Simulation summary

crystal & symmetry & system & theory & remark & solution energy of Sb relative to bulk Sb and bulk Nb [eV] \\
\hline
Al₃Nb & I4/mmm & Sb at the Nb position (Sb_{Nb}) & RPBE on r2SCAN geometries & not checked against measurements & 4.85 \\